Computed values

Crystal, Symmetry, Functional, Absorption threshold for vertical transitions at α = 1 μm⁻¹ [eV], Theoretical excess of the optical onset over the energy gap [eV], Absorption threshold for vertical transitions at α = 10 μm⁻¹ [eV], Direct-transition absorption coefficient α(589 nm) [per μm], Ideal solar cell efficiency for a 0.5 μm thick absorber with direct absorption only [%]
BiNa2IO6, "P21/c, no. 14", r2SCAN shifted to the HSE06 gap, 3.48, 0.65, 3.59, 0.00, 1.1
Sc2TlCsBr8, "R-3, no. 148", r2SCAN+rVV10 shifted to the HSE06 gap, 4.79, 0.12, 4.79, 0.00, 0.0
potassium hexafluorotitanate(IV), "P-3m1, no. 164", r2SCAN shifted to the HSE06 gap, 7.18, 0.03, 7.26, 0.00, 0.0
NiNa3O3, "P-1, no. 2", r2SCAN+U shifted to the HSE06 gap, 3.29, 0.12, 3.58, 0.00, 2.4
C7H10N6O8, "C2/c, no. 15", r2SCAN+rVV10 shifted to the HSE06 gap, 5.24, 0.27, 6.06, 0.00, 0.0
Zn2CuSeO6, "C2/c, no. 15", r2SCAN shifted to the HSE06 gap, 3.21, 0.47, 3.78, 0.00, 2.3
C16H11ClN2OS2, "P-1, no. 2", r2SCAN+rVV10 shifted to the HSE06 gap, 3.18, 0.04, 3.33, 0.00, 2.8
GaCsO2, "Pbca, no. 61", r2SCAN shifted to the HSE06 gap, 5.14, 0.16, 5.72, 0.00, 0.0
ZrK2As2O6, "P-3m1, no. 164", r2SCAN shifted to the HSE06 gap, 5.09, 0.37, 5.37, 0.00, 0.0
KGdP2O7·2H2O, "P21/c, no. 14", r2SCAN shifted to the HSE06 gap, 6.87, 0.04, 8.55, 0.00, 0.0
C16H14N2NiO5, "P-1, no. 2", r2SCAN+rVV10 shifted to the HSE06 gap, 3.96, 0.50, 4.58, 0.00, 0.3
NpZnO4, "Cmmm, no. 65", r2SCAN shifted to the HSE06 gap, 3.92, 0.81, 4.00, 0.00, 0.5
Ga2BaB2O7, "Cmcm, no. 63", r2SCAN shifted to the HSE06 gap, 6.14, 0.11, 7.02, 0.00, 0.0
UCaCsCl6, "P-31c, no. 163", r2SCAN+U shifted to the HSE06 gap, 3.41, 0.01, 3.75, 0.00, 1.3
C16H30N4O2S2, "P-1, no. 2", r2SCAN+rVV10 shifted to the HSE06 gap, 3.92, 0.09, 4.06, 0.00, 0.1
C3H5N2NaO4S, "P21/c, no. 14", r2SCAN+rVV10 shifted to the HSE06 gap, 6.30, 0.02, 6.41, 0.00, 0.0
AlCdTlF6, "Imma, no. 74", r2SCAN shifted to the HSE06 gap, 6.22, 0.20, 6.32, 0.00, 0.0
C12H8Cl6O2, "P-1, no. 2", r2SCAN+rVV10 shifted to the HSE06 gap, 4.51, 0.07, 5.12, 0.00, 0.0
Bi6O8S, "R-3, no. 148", r2SCAN shifted to the HSE06 gap, 3.29, 0.39, 3.49, 0.00, 2.2
Na2ReH9, Pnma, r2SCAN shifted to the HSE06 gap, 6.43, 0.15, 6.70, 0.00, 0.0
K3FrH4, "I4/mmm, no. 139", r2SCAN+rVV10 shifted to the HSE06 gap, 3.46, 0.16, 4.11, 0.00, 1.5
ScK2IO6, "R-3m, no. 166", r2SCAN shifted to the HSE06 gap, 4.56, 0.66, 4.93, 0.00, 0.0
caesium sulphide, "P63/mmc, no. 194", r2SCAN+rVV10 shifted to the HSE06 gap, 3.63, 0.39, 4.11, 0.00, 1.0
ZnH2F14As2, "P-1, no. 2", r2SCAN+rVV10 shifted to the HSE06 gap, 7.87, 0.38, 8.51, 0.00, 0.0